Formula	System	Theory	Remark	Result
electron-attachment-induced fragmentation of vapor-phase GeBr3I into GeBr3⁻ and neutral I	-	PBE0-D3(BJ)//ωB97X-D3(BJ)	not checked against measurements	thermochemical threshold energy at 0 K -1.33 eV
an adlayer of Me-amd on Rh(111)	1.57 nm² cell, Me-amd: N,N'-dimethylacetamidinate	optB88-vdW//rev-vdW-DF2	not checked against measurements; a forced packing, past saturation	mean formation energy per adsorbate (4.5 per nm², against CH4(g), NH3(g) and H2(g)) 3.94 eV
non-crystalline Ga-Zn oxide of metal composition Ga:Zn = 1:5	Zn atom (bonded to 4 O; 2.57 Å from the defect) at interstitial H (charge -1; as a hydroxyl; nearest metals Zn at 2.5 Å, Zn at 2.6 Å, Zn at 2.7 Å, Zn at 3.0 Å and Zn at 3.0 Å)	HSE06 on r2SCAN geometries	such values missed their lab check; a learned potential made the glass; it may ionize in a larger cell; metals trap two of the electrons, and in HSE06 such forms are almost never as stable as charge +1	quadrupole coupling C_Q of ⁶⁷Zn 22.5 MHz
CuAu-type InGaAs2	As self-interstitial (As_{i}), (001) layers occupied alternately by In and Ga (in practice a mostly random solid solution), charge q = +1	r2SCAN meta-GGA	-	Bader charge of Ga (one atom 1.1 Å from the defect's centre) 0.58 e; Bader charge of As (one atom 1.2 Å from the defect's centre) -0.20 e; Bader charge of As (one atom 2.8 Å from the defect's centre, the lower in value of 2 sorts there) -0.68 e; Bader charge of As (one atom 2.8 Å from the defect's centre, the higher in value of 2 sorts there) -0.52 e; Bader charge of As (one atom 2.9 Å from the defect's centre) -0.53 e; Bader charge of As (one atom 3.1 Å from the defect's centre) -0.67 e